First-principles data

Sn8C7Ge (P3m1) (+1.6% biaxial strain in the (0001) plane) was studied in rev-vdW-DF2, where its average DOS within approximately ±0.4 eV of the Fermi level equals 0.116 states/eV per atom and its half-trace of the in-plane stress tensor (compression negative) equals 3.215 GPa.

Within PBE, TaNbN₂ (P-6, no. 174) (ε_[0001] = +3%, uniaxial) is found to have an average DOS within approximately ±0.4 eV of the Fermi level of 0.149 states/eV per atom, a strain energy per atom of 16.83 meV atom⁻¹ and a tension-positive uniaxial stress of 14.92 GPa.

Within PBE+D3(BJ), NbW₃S₇Se (P3m1, no. 156) is found to have an average DOS within approximately ±0.4 eV of the Fermi level of 0.191 states/eV per atom.

Ti₅Cr₂N₇ (C2/m, no. 12) (ordering with C2/m symmetry, 38% of pairs unlike) was studied in revPBE, where its average DOS within approximately ±0.4 eV of the Fermi level equals 0.424 states/eV per atom, its spin polarisation of the electronic states near the Fermi level equals -10.84 % and its largest atomic spin magnetic moment equals 1.640 μB.

Within PBE, TaNbMo₂Co₈ (P3m1, no. 156) (ε_[1-100] = +2%, uniaxial) is found to have an average DOS within approximately ±0.4 eV of the Fermi level of 1.439 states/eV per atom, a spin polarisation of the electronic states near the Fermi level of -10.62 % and a largest atomic spin magnetic moment of 0.959 μB.

Within LDA, HfTa₂C₃ (I4/mmm, no. 139) is found to have an average DOS within approximately ±0.4 eV of the Fermi level of 0.287 states/eV per atom.

Within SCAN, Sr2NiWO6 (P4/mcc) (remark: not the ground state; doubtful: the average over energy may be far from the value at the Fermi level itself, and can even change the other way) is found to have an average DOS within approximately ±0.4 eV of the Fermi level of 0.115 states/eV per atom.

Within rVV10, TaSnMo2Se8 (P-6m2) is found to have an average DOS within approximately ±0.4 eV of the Fermi level of 0.377 states/eV per atom.